Computed values

Crystal & Symmetry & Case & Theory & Result \\
\hline
monoclinic PbTeO3 & #14 & - & HSE & calculated smallest valence-to-conduction band separation at the same k-point 3.35 eV \\
orthorhombic V2IrB2 (vanadium iridium boride) & #65 & - & r²SCAN & volume 10.0 Å³/atom \\
YS2F & Cmmm & - & r2SCAN+rVV10 & formation energy per atom -2.13 eV per atom \\
IrAl3 & P63/mmc & - & time-dependent LDA & position of the main maximum of −Im(1/ε) in TD-DFT 18.9 eV \\
CrB-type ZrPd & - & - & GGA-PBEsol & ρ 8.87 g/cm³; DOS at EF 0.70 per eV per atom \\
tetragonal CsLuO2 (cesium lutetium oxide) & #122 & gap: HSE06, wavelength: 589, thickness: 500 & r2SCAN with independent particles and HSE06's gap, where absorption reaches 1 per μm & absorption onset (α = 1 μm⁻¹) 5.57 eV \\
tetragonal RbTlCl2 (rubidium thallium chloride) & #123 & - & r2SCAN+rVV10 & volume 33.4 Å³/atom \\
trigonal Y2CBr2 & #164 & - & derived from HSE06+D3 and from r2SCAN's bands fitted to HSE06's (with spin-orbit coupling) & calculated band-gap energy (incl. SOC) 1.46 eV \\